{"compound": "MgLaCuZn", "space_group": "F-43m, No. 216", "system": "on the lattice of MgScCuZn", "method": "DFT-r2SCAN", "electron-phonon coupling constant λ": 0.346, "mean free path l_e of conduction electrons at room temperature [nm]": 9.082}
{"compound": "LaYGaIn", "space_group": "F-43m, No. 216", "method": "DFT-r2SCAN", "electron-phonon coupling constant λ": 0.331, "mean free path l_e of conduction electrons at room temperature [nm]": 8.059}
{"compound": "V", "space_group": "Fd-3m, No. 227", "experiment": "V (bcc, Im-3m): electron–phonon coupling constant = 0.6", "method": "DFT-r2SCAN", "remark": "doubtful", "electron-phonon coupling constant λ": 1.146, "mean free path l_e of conduction electrons at room temperature [nm]": 1.081}
{"compound": "ZrTaMo2", "space_group": "Fm-3m, No. 225", "method": "DFT-PBEsol", "electron-phonon coupling constant λ": 0.670, "mean free path l_e of conduction electrons at room temperature [nm]": 5.333}